First-principles data

pilsenite (Bi4Te3) [R-3m] / HSE12s / calculated E$_{gap}$: 0.00 eV
LaIr2Ga2 [P4/nmm] / LDA / density of states within about 0.2 eV of the Fermi energy: 0.463 states/eV per atom
AlGaP$_2$ [Cm] / MACE-MPA-0 (machine-learned potential) / V/N: 20.9 A^3/atom
BiScO$_3$ [C2/m] / LDA / calculated direct band gap: 2.921 eV
B2 RuGa [Pm-3m], +0.75% biaxial strain in the (001) plane / HSE06 / density of states within about 0.2 eV of the Fermi energy: 0.505 states/eV per atom / average v$_F$: 9.102 10⁵ m/s / strain energy: -0.662 meV atom⁻¹ / mean in-plane stress (negative in compression): 1.950 GPa
TiZrLaKO$_6$ [F-43m] / r2SCAN / V/N: 13.0 A^3/atom
Mn2IrRh2PtAl2 [P-4m2] / r2SCAN / calculated E$_{gap}$: 0.00 eV
RuAu$_2$Br$_6$ [R-3] / rev-vdW-DF2 / heat of formation: -0.32 eV atom⁻¹